DFT results

At the r2SCAN meta-GGA level, Ga3La3Si2 (space group Cmcm) shows an imaginary part of the interband dielectric function at 3 eV of 15 and an imaginary part of the interband dielectric function at 5 eV of 8.6.
According to r2SCAN shifted to the HSE06 gap + SOC, Bi(IO3)3 (space group P21/c) has a refractive index n (λ → ∞) of 2.14, a high-frequency dielectric constant of 4.57, an index of refraction n for 589 nm light of 2.21, a Δn(λ → ∞) of 0.111, a birefringence at a wavelength of 589 nm of 0.122 and a reciprocal dispersive power of 20.
At the r2SCAN+U level, Pa2CoBiO8 (space group I-4) shows an abs(C_Q) for Co of 178 MHz and a highest nuclear quadrupole resonance frequency of cobalt of 38.1 MHz.
At the r2SCAN meta-GGA level, Ti5AgSn3 (space group P63/mcm) shows an electron occupation of the 3d subshell per titanium atom of 3.0, an occupied Ti 3d band center relative to the Fermi level of -1.40 eV, an electron occupation of the 4d subshell per silver atom of 9.7, an occupied Ag 4d band center relative to the Fermi level of -5.41 eV, an electron occupation of the 5s subshell per tin atom of 1.4 and an occupied Sn 5s band center relative to the Fermi level of -7.98 eV.
At the r2SCAN meta-GGA level, IrCo2Ti3 (space group P4/mmm) shows a lightness in the CIE L*a*b* color space of 76, a CIE a* of 0.00, a b* coordinate in CIELAB colour space of -2 and a C*_ab of 2.
At the r2SCAN meta-GGA level, Mn5Si3-type Y5Si3 shows a V_zz(Si) of 3.05 ×10²¹ V/m² and a Si-site field-gradient asymmetry parameter of 0.05.
According to r2SCAN meta-GGA, PtAuTeO6 (space group C2/c) has a Te–O nearest-neighbor distance of 1.92 Å, a Pt–O nearest-neighbor distance of 1.99 Å and an Au–O nearest-neighbor distance of 2.17 Å.
At the r2SCAN meta-GGA level, Li3SnSiO7B (space group P21/m) shows an electron occupation of the 5s subshell per tin atom of 0.6, an occupied Sn 5s band center relative to the valence band maximum of -6.78 eV, an electron occupation of the 5p subshell per tin atom of 0.9, an occupied Sn 5p band center relative to the valence band maximum of -4.36 eV, an electron occupation of the 3p subshell per silicon atom of 0.9 and an occupied Si 3p band center relative to the valence band maximum of -4.13 eV.